Calculated properties

When gaseous MoF3Cl2 (name: dichlorotrifluoromolybdenum) is calculated with binary-encounter-Bethe (BEB) theory on Hartree-Fock orbitals with an ωB97M-V threshold (remark: not checked against measurements; its ionization threshold is unsure), the rate coefficient for ionization by electron impact (Maxwell–Boltzmann distribution, k_BT_e = 2 eV) is 1e-16 m³/s, the rate coefficient for ionization by electron impact (Maxwell–Boltzmann distribution, k_BT_e = 3 eV) is 1.1e-15 m³/s and the rate coefficient for ionization by electron impact (Maxwell–Boltzmann distribution, k_BT_e = 5 eV) is 9.2e-15 m³/s.
We ran binary-encounter-Bethe (BEB) theory on G0W0 levels//ωB97X-D3(BJ) on gaseous BOCl (name: chlorooxoboron) (remark: not checked against measurements) and found that its rate coefficient for ionization by electron impact (Maxwell–Boltzmann distribution, k_BT_e = 2 eV) is 4.3e-17 m³/s, its rate coefficient for ionization by electron impact (Maxwell–Boltzmann distribution, k_BT_e = 3 eV) is 5.7e-16 m³/s, its rate coefficient for ionization by electron impact (Maxwell–Boltzmann distribution, k_BT_e = 5 eV) is 5.2e-15 m³/s and its rate coefficient for ionization by electron impact (Maxwell–Boltzmann distribution, k_BT_e = 10 eV) is 3.4e-14 m³/s.
We ran binary-encounter-Bethe (BEB) theory on G0W0 levels//ωB97X-D3(BJ) on gaseous TiCpH3 (name: (cyclopentadienyl)trihydridotitanium) (remark: not checked against measurements) and found that its rate coefficient for ionization by electron impact (Maxwell–Boltzmann distribution, k_BT_e = 2 eV) is 5.6e-16 m³/s, its rate coefficient for ionization by electron impact (Maxwell–Boltzmann distribution, k_BT_e = 3 eV) is 4.3e-15 m³/s, its rate coefficient for ionization by electron impact (Maxwell–Boltzmann distribution, k_BT_e = 5 eV) is 2.6e-14 m³/s and its rate coefficient for ionization by electron impact (Maxwell–Boltzmann distribution, k_BT_e = 10 eV) is 1.3e-13 m³/s.
We ran binary-encounter-Bethe (BEB) theory on G0W0 levels//ωB97X-D3(BJ) on gaseous In(allyl)2 (name: bis(allyl)indium) (remark: not checked against measurements) and found that its rate coefficient for ionization by electron impact (Maxwell–Boltzmann distribution, k_BT_e = 2 eV) is 1.4e-15 m³/s, its rate coefficient for ionization by electron impact (Maxwell–Boltzmann distribution, k_BT_e = 3 eV) is 7.8e-15 m³/s, its rate coefficient for ionization by electron impact (Maxwell–Boltzmann distribution, k_BT_e = 5 eV) is 3.9e-14 m³/s and its rate coefficient for ionization by electron impact (Maxwell–Boltzmann distribution, k_BT_e = 10 eV) is 1.7e-13 m³/s.
When gaseous SiH3(SH) (name: (sulfanyl)silane) is calculated with binary-encounter-Bethe (BEB) theory on G0W0 levels//ωB97X-D3(BJ) (remark: not checked against measurements), the rate coefficient for ionization by electron impact (Maxwell–Boltzmann distribution, k_BT_e = 2 eV) is 2.4e-16 m³/s, the rate coefficient for ionization by electron impact (Maxwell–Boltzmann distribution, k_BT_e = 3 eV) is 2e-15 m³/s, the rate coefficient for ionization by electron impact (Maxwell–Boltzmann distribution, k_BT_e = 5 eV) is 1.4e-14 m³/s and the rate coefficient for ionization by electron impact (Maxwell–Boltzmann distribution, k_BT_e = 10 eV) is 6.8e-14 m³/s.
When gaseous BF2I (name: difluoroiodoborane) is calculated with binary-encounter-Bethe (BEB) theory on G0W0 levels//ωB97X-D3(BJ) (remark: not checked against measurements), the rate coefficient for ionization by electron impact (Maxwell–Boltzmann distribution, k_BT_e = 2 eV) is 2.2e-16 m³/s, the rate coefficient for ionization by electron impact (Maxwell–Boltzmann distribution, k_BT_e = 3 eV) is 1.8e-15 m³/s, the rate coefficient for ionization by electron impact (Maxwell–Boltzmann distribution, k_BT_e = 5 eV) is 1.2e-14 m³/s and the rate coefficient for ionization by electron impact (Maxwell–Boltzmann distribution, k_BT_e = 10 eV) is 5.9e-14 m³/s.
When gaseous SnCl3(OEt) (name: trichloro(ethoxo)tin) is calculated with binary-encounter-Bethe (BEB) theory on G0W0 levels//ωB97X-D3(BJ) (remark: not checked against measurements), the rate coefficient for ionization by electron impact (Maxwell–Boltzmann distribution, k_BT_e = 2 eV) is 2.9e-16 m³/s, the rate coefficient for ionization by electron impact (Maxwell–Boltzmann distribution, k_BT_e = 3 eV) is 3.1e-15 m³/s, the rate coefficient for ionization by electron impact (Maxwell–Boltzmann distribution, k_BT_e = 5 eV) is 2.4e-14 m³/s and the rate coefficient for ionization by electron impact (Maxwell–Boltzmann distribution, k_BT_e = 10 eV) is 1.4e-13 m³/s.
We ran binary-encounter-Bethe (BEB) theory on G0W0 levels//ωB97X-D3(BJ) on gaseous TiCl2(OEt) (name: dichloro(ethoxo)titanium) (remark: not checked against measurements) and found that its rate coefficient for ionization by electron impact (Maxwell–Boltzmann distribution, k_BT_e = 2 eV) is 3.4e-16 m³/s, its rate coefficient for ionization by electron impact (Maxwell–Boltzmann distribution, k_BT_e = 3 eV) is 3.2e-15 m³/s, its rate coefficient for ionization by electron impact (Maxwell–Boltzmann distribution, k_BT_e = 5 eV) is 2.2e-14 m³/s and its rate coefficient for ionization by electron impact (Maxwell–Boltzmann distribution, k_BT_e = 10 eV) is 1.2e-13 m³/s.
We ran binary-encounter-Bethe (BEB) theory on Hartree-Fock orbitals with an ωB97M-V threshold on gaseous Mo(PhEt) (name: (ethylbenzene)molybdenum) (remark: not checked against measurements) and found that its rate coefficient for ionization by electron impact (Maxwell–Boltzmann distribution, k_BT_e = 2 eV) is 4.1e-15 m³/s and its rate coefficient for ionization by electron impact (Maxwell–Boltzmann distribution, k_BT_e = 3 eV) is 1.7e-14 m³/s.
When gaseous WCl4(OiPr)2 (name: tetrachlorodiisopropoxotungsten) is calculated with binary-encounter-Bethe (BEB) theory on G0W0 levels//ωB97X-D3(BJ) (remark: not checked against measurements), the rate coefficient for ionization by electron impact (Maxwell–Boltzmann distribution, k_BT_e = 2 eV) is 7.6e-16 m³/s, the rate coefficient for ionization by electron impact (Maxwell–Boltzmann distribution, k_BT_e = 3 eV) is 7.1e-15 m³/s, the rate coefficient for ionization by electron impact (Maxwell–Boltzmann distribution, k_BT_e = 5 eV) is 5e-14 m³/s and the rate coefficient for ionization by electron impact (Maxwell–Boltzmann distribution, k_BT_e = 10 eV) is 2.7e-13 m³/s.
We ran binary-encounter-Bethe (BEB) theory on G0W0 levels//ωB97X-D3(BJ) on gaseous Ta(NtBu)(NEt2)2 (name: (tert-butylimido)bis(diethylamido)tantalum) (remark: not checked against measurements) and found that its rate coefficient for ionization by electron impact (Maxwell–Boltzmann distribution, k_BT_e = 2 eV) is 2.5e-15 m³/s, its rate coefficient for ionization by electron impact (Maxwell–Boltzmann distribution, k_BT_e = 3 eV) is 1.5e-14 m³/s, its rate coefficient for ionization by electron impact (Maxwell–Boltzmann distribution, k_BT_e = 5 eV) is 7.9e-14 m³/s and its rate coefficient for ionization by electron impact (Maxwell–Boltzmann distribution, k_BT_e = 10 eV) is 3.7e-13 m³/s.
We ran binary-encounter-Bethe (BEB) theory on G0W0 levels//ωB97X-D3(BJ) on gaseous RuF3 (name: ruthenium trifluoride) (remark: not checked against measurements) and found that its rate coefficient for ionization by electron impact (Maxwell–Boltzmann distribution, k_BT_e = 2 eV) is 6.8e-17 m³/s, its rate coefficient for ionization by electron impact (Maxwell–Boltzmann distribution, k_BT_e = 3 eV) is 7.9e-16 m³/s, its rate coefficient for ionization by electron impact (Maxwell–Boltzmann distribution, k_BT_e = 5 eV) is 6.8e-15 m³/s and its rate coefficient for ionization by electron impact (Maxwell–Boltzmann distribution, k_BT_e = 10 eV) is 4.4e-14 m³/s.
When gaseous YCl3(OH2) (name: aquatrichloroyttrium) is calculated with binary-encounter-Bethe (BEB) theory on G0W0 levels//ωB97X-D3(BJ) (remark: not checked against measurements), the rate coefficient for ionization by electron impact (Maxwell–Boltzmann distribution, k_BT_e = 2 eV) is 4e-16 m³/s, the rate coefficient for ionization by electron impact (Maxwell–Boltzmann distribution, k_BT_e = 3 eV) is 3.7e-15 m³/s, the rate coefficient for ionization by electron impact (Maxwell–Boltzmann distribution, k_BT_e = 5 eV) is 2.5e-14 m³/s and the rate coefficient for ionization by electron impact (Maxwell–Boltzmann distribution, k_BT_e = 10 eV) is 1.3e-13 m³/s.
When gaseous RuI2(CO)2 (name: dicarbonyldiiodoruthenium) is calculated with binary-encounter-Bethe (BEB) theory on G0W0 levels//ωB97X-D3(BJ) (remark: not checked against measurements), the rate coefficient for ionization by electron impact (Maxwell–Boltzmann distribution, k_BT_e = 2 eV) is 1.2e-15 m³/s, the rate coefficient for ionization by electron impact (Maxwell–Boltzmann distribution, k_BT_e = 3 eV) is 7.7e-15 m³/s, the rate coefficient for ionization by electron impact (Maxwell–Boltzmann distribution, k_BT_e = 5 eV) is 4.2e-14 m³/s and the rate coefficient for ionization by electron impact (Maxwell–Boltzmann distribution, k_BT_e = 10 eV) is 1.8e-13 m³/s.
We ran binary-encounter-Bethe (BEB) theory on G0W0 levels//ωB97X-D3(BJ) on gaseous dmbd (name: 2,3-dimethyl-1,3-butadiene) (remark: not checked against measurements) and found that its rate coefficient for ionization by electron impact (Maxwell–Boltzmann distribution, k_BT_e = 2 eV) is 4.3e-16 m³/s, its rate coefficient for ionization by electron impact (Maxwell–Boltzmann distribution, k_BT_e = 3 eV) is 3.3e-15 m³/s, its rate coefficient for ionization by electron impact (Maxwell–Boltzmann distribution, k_BT_e = 5 eV) is 2.1e-14 m³/s and its rate coefficient for ionization by electron impact (Maxwell–Boltzmann distribution, k_BT_e = 10 eV) is 1.1e-13 m³/s.
When gaseous AlMe3(PMe3) (name: trimethyl(trimethylphosphine)aluminium) is calculated with binary-encounter-Bethe (BEB) theory on G0W0 levels//ωB97X-D3(BJ) (remark: not checked against measurements), the rate coefficient for ionization by electron impact (Maxwell–Boltzmann distribution, k_BT_e = 2 eV) is 8.7e-16 m³/s, the rate coefficient for ionization by electron impact (Maxwell–Boltzmann distribution, k_BT_e = 3 eV) is 6.6e-15 m³/s, the rate coefficient for ionization by electron impact (Maxwell–Boltzmann distribution, k_BT_e = 5 eV) is 4.1e-14 m³/s and the rate coefficient for ionization by electron impact (Maxwell–Boltzmann distribution, k_BT_e = 10 eV) is 2e-13 m³/s.
When gaseous SeO2Br2 (name: dibromodioxoselenium) is calculated with binary-encounter-Bethe (BEB) theory on G0W0 levels//ωB97X-D3(BJ) (remark: not checked against measurements), the rate coefficient for ionization by electron impact (Maxwell–Boltzmann distribution, k_BT_e = 2 eV) is 2.1e-16 m³/s, the rate coefficient for ionization by electron impact (Maxwell–Boltzmann distribution, k_BT_e = 3 eV) is 2.2e-15 m³/s, the rate coefficient for ionization by electron impact (Maxwell–Boltzmann distribution, k_BT_e = 5 eV) is 1.6e-14 m³/s and the rate coefficient for ionization by electron impact (Maxwell–Boltzmann distribution, k_BT_e = 10 eV) is 9.1e-14 m³/s.
When gaseous SiMe3(OtBu) (name: (tert-butoxy)trimethylsilane) is calculated with binary-encounter-Bethe (BEB) theory on G0W0 levels//ωB97X-D3(BJ) (remark: not checked against measurements), the rate coefficient for ionization by electron impact (Maxwell–Boltzmann distribution, k_BT_e = 2 eV) is 4.3e-16 m³/s, the rate coefficient for ionization by electron impact (Maxwell–Boltzmann distribution, k_BT_e = 3 eV) is 4.2e-15 m³/s, the rate coefficient for ionization by electron impact (Maxwell–Boltzmann distribution, k_BT_e = 5 eV) is 3.1e-14 m³/s and the rate coefficient for ionization by electron impact (Maxwell–Boltzmann distribution, k_BT_e = 10 eV) is 1.7e-13 m³/s.
We ran binary-encounter-Bethe (BEB) theory on G0W0 levels//ωB97X-D3(BJ) on gaseous MeNH2 (name: methylamine) (remark: not checked against measurements) and found that its rate coefficient for ionization by electron impact (Maxwell–Boltzmann distribution, k_BT_e = 2 eV) is 1.3e-16 m³/s, its rate coefficient for ionization by electron impact (Maxwell–Boltzmann distribution, k_BT_e = 3 eV) is 1.1e-15 m³/s, its rate coefficient for ionization by electron impact (Maxwell–Boltzmann distribution, k_BT_e = 5 eV) is 7.2e-15 m³/s and its rate coefficient for ionization by electron impact (Maxwell–Boltzmann distribution, k_BT_e = 10 eV) is 3.9e-14 m³/s.
When gaseous Co(iPr-amd)2 (name: bis(N,N'-diisopropylacetamidinato)cobalt) is calculated with binary-encounter-Bethe (BEB) theory on G0W0 levels//ωB97X-D3(BJ) (remark: not checked against measurements), the rate coefficient for ionization by electron impact (Maxwell–Boltzmann distribution, k_BT_e = 2 eV) is 2.1e-15 m³/s, the rate coefficient for ionization by electron impact (Maxwell–Boltzmann distribution, k_BT_e = 3 eV) is 1.4e-14 m³/s, the rate coefficient for ionization by electron impact (Maxwell–Boltzmann distribution, k_BT_e = 5 eV) is 8.3e-14 m³/s and the rate coefficient for ionization by electron impact (Maxwell–Boltzmann distribution, k_BT_e = 10 eV) is 4.1e-13 m³/s.
We ran binary-encounter-Bethe (BEB) theory on G0W0 levels//ωB97X-D3(BJ) on gaseous BrNO (name: nitrosyl bromide) (remark: not checked against measurements) and found that its rate coefficient for ionization by electron impact (Maxwell–Boltzmann distribution, k_BT_e = 2 eV) is 2.3e-16 m³/s, its rate coefficient for ionization by electron impact (Maxwell–Boltzmann distribution, k_BT_e = 3 eV) is 1.9e-15 m³/s, its rate coefficient for ionization by electron impact (Maxwell–Boltzmann distribution, k_BT_e = 5 eV) is 1.1e-14 m³/s and its rate coefficient for ionization by electron impact (Maxwell–Boltzmann distribution, k_BT_e = 10 eV) is 5.5e-14 m³/s.
When gaseous Te(NH2)(OtBu) (name: amido(tert-butoxo)tellurium) is calculated with binary-encounter-Bethe (BEB) theory on Hartree-Fock orbitals with an ωB97M-V threshold (remark: not checked against measurements), the rate coefficient for ionization by electron impact (Maxwell–Boltzmann distribution, k_BT_e = 2 eV) is 7.9e-16 m³/s, the rate coefficient for ionization by electron impact (Maxwell–Boltzmann distribution, k_BT_e = 3 eV) is 4.9e-15 m³/s, the rate coefficient for ionization by electron impact (Maxwell–Boltzmann distribution, k_BT_e = 5 eV) is 2.8e-14 m³/s and the rate coefficient for ionization by electron impact (Maxwell–Boltzmann distribution, k_BT_e = 10 eV) is 1.3e-13 m³/s.
When gaseous B2Br4 (name: diboron tetrabromide) is calculated with binary-encounter-Bethe (BEB) theory on G0W0 levels//ωB97X-D3(BJ) (remark: not checked against measurements), the rate coefficient for ionization by electron impact (Maxwell–Boltzmann distribution, k_BT_e = 2 eV) is 5.6e-16 m³/s, the rate coefficient for ionization by electron impact (Maxwell–Boltzmann distribution, k_BT_e = 3 eV) is 4.9e-15 m³/s, the rate coefficient for ionization by electron impact (Maxwell–Boltzmann distribution, k_BT_e = 5 eV) is 3.2e-14 m³/s and the rate coefficient for ionization by electron impact (Maxwell–Boltzmann distribution, k_BT_e = 10 eV) is 1.6e-13 m³/s.
We ran binary-encounter-Bethe (BEB) theory on Hartree-Fock orbitals with an ωB97M-V threshold on gaseous In(OH)(Me-amd)2 (name: bis(N,N'-dimethylacetamidinato)(hydroxo)indium) (remark: not checked against measurements) and found that its rate coefficient for ionization by electron impact (Maxwell–Boltzmann distribution, k_BT_e = 2 eV) is 1e-15 m³/s, its rate coefficient for ionization by electron impact (Maxwell–Boltzmann distribution, k_BT_e = 3 eV) is 6.8e-15 m³/s, its rate coefficient for ionization by electron impact (Maxwell–Boltzmann distribution, k_BT_e = 5 eV) is 4.1e-14 m³/s and its rate coefficient for ionization by electron impact (Maxwell–Boltzmann distribution, k_BT_e = 10 eV) is 2.1e-13 m³/s.